Computed values

We ran rev-vdW-DF2 on SiH(CH$_3$)$_3$* dissociation to Si(CH$_3$)$_3$* + H* on F/Mo(110) with 10.7 F atoms/nm² (lateral cell area: 1.12 nm²) (remark: this method missed its lab check on clean surfaces' barriers; the layer rearranges into a higher form than its reference, and a lower one may exist; the layer has a lower arrangement that the search missed) and found that its forward activation barrier from the adsorbed reactant is 0.20 eV.

When the reaction Nb(CH3)3Cl2* → Nb(CH2)(CH3)2Cl2* + H* on Si-terminated NbSi2(10-12) precovered with 3.3 N(CH3)2 per nm² (1.53 nm² cell) is calculated with rev-vdW-DF2 (remark: this method missed its lab check on clean surfaces' barriers; the layer rearranges into a higher form than its reference, and a lower one may exist; the search may have missed a lower arrangement of the layer), the forward activation barrier from the adsorbed reactant is 0.47 eV, the E$_{TS}$ − E(gas-phase reactant) is -0.40 eV and the ΔE$_a$,app (covered − clean), with gas-phase reference states is 0.83 eV.

We ran r²SCAN+rVV10//rev-vdW-DF2 on the reaction Al(hfac)Cl* → AlCl* + hfac* on Al/Cu-terminated η2-CuAl(001) (axes b < c < a) (hfac: hexafluoroacetylacetonate) (remark: the same calculation in rev-vdW-DF2 missed its lab check; the saddle has no imaginary mode on a rigid slab; the barrier may be too low, as DFT didn't follow the whole path) and found that its forward activation barrier from the adsorbed reactant is 2.05 eV.

When CH$_3$C* → CH$_2$C* + H*, Al/Cu-terminated θ-CuAl$_2$(101) is calculated with RPBE//rev-vdW-DF2, the forward activation barrier from the adsorbed reactant is 1.16 eV.

When cleavage of hydrogen from surface-bound AlHF, with AlF and H both staying adsorbed, on Ni$_2$Al$_3$(10-11) terminated by aluminum is calculated with r²SCAN+rVV10//rev-vdW-DF2 (remark: the same calculation in rev-vdW-DF2 missed its lab check), the forward activation barrier from the adsorbed reactant is 0.43 eV.

We ran optB88-vdW//rev-vdW-DF2 on IrF$_6$* dissociation to IrF$_5$* + F* on Si/Ir(211) with 3.7 Si atoms/nm² (lateral cell area: 1.09 nm²) (remark: the same calculation in rev-vdW-DF2 missed its lab check on clean surfaces' barriers; it may split as it lands; further bonds break past the saddle) and found that its forward activation barrier from the adsorbed reactant is 0.00 eV.

We ran r²SCAN+rVV10//rev-vdW-DF2 on the reaction RhCp(CO)2* → Rh(CO)2* + (Cp)* on Rh(211) precovered with 7.9 O per nm² (lateral cell area: 1.78 nm²) (remark: the same calculation in rev-vdW-DF2 missed its lab check on clean surfaces' barriers; the layer rearranges into a higher form than its reference, and a lower one may exist; an adsorbate's ring lies on the surface, and has nearly left its metal; the slab's lower magnetic state isn't used) and found that its forward activation barrier from the adsorbed reactant is 0.69 eV.

We ran optB88-vdW//rev-vdW-DF2 on the reaction CH$_3$* → CH$_2$* + H* on Ni/Si-terminated NiSi(111) with 5.2 CH$_3$ per nm² preadsorbed (lateral cell area: 1.16 nm²) (remark: the same calculation in rev-vdW-DF2 missed its lab check on clean surfaces' barriers) and found that its forward activation barrier from the adsorbed reactant is 0.83 eV and its ΔE$_a$,app (covered − clean), with gas-phase reference states is 0.47 eV.

When the surface reaction RuH$_2$(PF$_3$)$_4$(a) → RuH$_2$(PF$_3$)$_3$(a) + PF$_3$(a) on Al-terminated RuAl(100) with H preadsorbed at 13.6 atoms nm⁻² (lateral cell area: 1.61 nm²) is calculated with RPBE//rev-vdW-DF2 (remark: an adsorbed state may be short-lived; it may split as it lands; only an estimate, as no saddle converged), the forward activation barrier from the adsorbed reactant is 1.09 eV.

We ran rev-vdW-DF2 on the surface step H$_2$* → 2 H* over the Si-terminated (112) facet of the tetragonal polymorph of MoSi$_2$ carrying 8.1 Cl per nm² (lateral cell area: 1.24 nm²) (remark: this method missed its lab check on clean surfaces' barriers; the surface itself rearranges; the layer rearranges into a lower form than its reference; the layer has a lower arrangement that the search missed; counts from the reactant's rearranged layer; may include a further rebuilding of the surface; DFT didn't follow the whole path) and found that its forward activation barrier from the adsorbed reactant is 0.86 eV.

When the MoOCl$_4$* → MoOCl$_3$* + Cl* elementary reaction on Si-terminated Mo$_3$Si ((110) facet) with an Cl precoverage of 7.4 per nm² (lateral cell area: 1.35 nm²) is calculated with RPBE//rev-vdW-DF2 (remark: the layer rearranges into a higher form than its reference, and a lower one may exist; only an estimate, as no saddle converged; the reactant is unbound in this method, so this means little), the forward activation barrier from the adsorbed reactant is 2.75 eV.

We ran rev-vdW-DF2 on scission of surface-bound Co(CH$_2$CHCH)(CO)$_3$ into surface-bound Co(CO)$_3$ and CH$_2$CHCH on the Co/Si termination of CoSi$_2$(110) (remark: this method missed its lab check; further bonds break past the saddle) and found that its forward activation barrier from the adsorbed reactant is 0.20 eV.

We ran RPBE//rev-vdW-DF2 on the dissociation of adsorbed HfH(NH)F into adsorbed HfH(NH) and F on the Hf/N-terminated HfN(100) surface and found that its forward activation barrier from the adsorbed reactant is 1.47 eV.

When the reaction SiH3CH3* → CH3* + SiH3* on Si-terminated PtSi(011) (axes b < a < c) precovered with 17.7 Pt per nm² (lateral cell area: 1.58 nm²) is calculated with rev-vdW-DF2 (remark: this method missed its lab check on clean surfaces' barriers; an adsorbed state may be short-lived; it may split as it lands; only an estimate, as no saddle converged), the forward activation barrier from the adsorbed reactant is 0.56 eV.

When the surface step SiH$_3$N(CH$_3$)$_2$(ads) → N(CH$_3$)$_2$(ads) + SiH$_3$(ads) on Co/Si-terminated CoSi(100) with a preadsorbed Cp coverage of 1.9 nm⁻² (lateral cell area: 1.56 nm²) is calculated with rev-vdW-DF2 (remark: this method missed its lab check on clean surfaces' barriers; it may split as it lands), the forward activation barrier from the adsorbed reactant is 1.12 eV.

When Ni(CO)$_4$* → Ni(CO)$_3$* + CO* on NiSi$_2$(111) with Si termination and a N(CH$_3$)$_2$ precoverage of 2.6 per nm² (lateral cell area: 1.15 nm²) is calculated with RPBE//rev-vdW-DF2 (remark: an adsorbed state may be short-lived; the reactant is unbound in this method, so this means little), the forward activation barrier from the adsorbed reactant is 1.89 eV.

We ran RPBE//rev-vdW-DF2 on the loss of CH$_3$ from adsorbed Al(acac)(CH$_3$), giving Al(acac)* and CH$_3$*, on Pt(111) (acac: acetylacetonate) (remark: the top lies below the separated reactants or products) and found that its forward activation barrier from the adsorbed reactant is -0.01 eV.

We ran rev-vdW-DF2 on the reaction Al(acac)Cl2* → Al(acac)Cl* + Cl* on Al-terminated NiAl(100) (acac: acetylacetonate) (remark: this method missed its lab check; an adsorbate has partly split) and found that its forward activation barrier from the adsorbed reactant is 0.07 eV.

We ran rev-vdW-DF2 on the reaction Ir(PF3)* → Ir* + PF3* on Si-terminated IrSi(011) (axes b < a < c) precovered with 16.5 Si per nm² (1.57 nm² cell) (remark: this method missed its lab check on clean surfaces' barriers; the surface itself rearranges; the layer rearranges into a higher form than its reference, and a lower one may exist; only an estimate, as no saddle converged) and found that its forward activation barrier from the adsorbed reactant is 1.22 eV.

We ran RPBE//rev-vdW-DF2 on the reaction Ru(chd)(CO)3* → Ru(chd)(CO)2* + CO* on Ru(10-15) precovered with 1.2 chd per nm² (1.69 nm² cell, chd: 1,3-cyclohexadiene) (remark: an adsorbed state may be short-lived) and found that its forward activation barrier from the adsorbed reactant is 0.40 eV.

When Si$_3$H$_8$* → SiH$_3$SiHSiH$_3$* + H* on Si-terminated C54-TiSi$_2$(111) with preadsorbed CH$_3$ at 10.3 nm⁻² (lateral cell area: 1.36 nm²) is calculated with optB88-vdW//rev-vdW-DF2 (remark: the same calculation in rev-vdW-DF2 missed its lab check on clean surfaces' barriers; the surface itself rearranges; it may split as it lands; the layer has a lower arrangement that the search missed; the layer rearranges into a lower form than its reference; may include a further rebuilding of the surface; the barrier may be too low, as DFT didn't follow the whole path), the forward activation barrier from the adsorbed reactant is 1.78 eV.

We ran r²SCAN+rVV10//rev-vdW-DF2 on the reaction Ta(NH2)Cp(CO)2* → Ta(NH2)Cp(CO)* + CO* on N-terminated ε-TaN(10-11) (remark: the same calculation in rev-vdW-DF2 missed its lab check) and found that its forward activation barrier from the adsorbed reactant is 0.42 eV.

When the reaction Rh(CH$_2$CHCH$_2$)(CO)$_2$* → Rh(CH$_2$CHCH$_2$)(CO)* + CO* on the Al/Rh termination of RhAl(110) precovered by CH$_2$CHCH$_2$ at 2.0 per nm² (lateral cell area: 1.01 nm²) is calculated with r²SCAN+rVV10//rev-vdW-DF2 (remark: the same calculation in rev-vdW-DF2 missed its lab check on clean surfaces' barriers), the forward activation barrier from the adsorbed reactant is 0.32 eV, the E$_{TS}$ − E(gas-phase reactant) is -2.91 eV and the ΔE$_a$,app (covered − clean), with gas-phase reference states is 0.14 eV.

When the reaction Sc(Me-amd)(Cp)* → Sc(Me-amd)* + (Cp)* on Sc/Si-terminated ScSi(010) (axes c < a < b) (Me-amd: N,N'-dimethylacetamidinate) is calculated with rev-vdW-DF2 (remark: this method missed its lab check), the forward activation barrier from the adsorbed reactant is 1.71 eV.